crystal; space group; theory; result
LuCuO2; R-3m; HSE06 hybrid DFT; calculated band-gap energy 3.9 eV
SrCu3Si; P4/nmm; r2SCAN meta-GGA; "solar absorptance of a flat surface 39 %; plasmonic FOM (−Re ε/Im ε) at 555 nm 0.47; reflectivity at 555 nm 60 %; T_vis (daylight, 10 nm thick film) 31 %; 555 nm reflectivity contrast between light polarizations 19 points; ωp,mid/ωp,max (principal values) 0.75"
Y2SiI2; R-3m; rev-vdW-DF2; ΔHf -1.2 eV atom⁻¹
ordered CuAs1.5P0.5; P-1; r2SCAN meta-GGA; magnetization M 0.0 μ_B/atom